Simulation summary

HSE gives a Sc₂Hf₂N₃(001) slab (space group C2/m) (10.8 Å film) (remark: doubtful: it includes the strain energy of another functional's geometry) a surface energy of 1.7 J/m2.

HISS predicts that a ScBiO₄(001) slab (space group P2/c) (5.3 Å film) (remark: doubtful: it includes the strain energy of another functional's geometry) has a surface energy of 1.3 J/m2.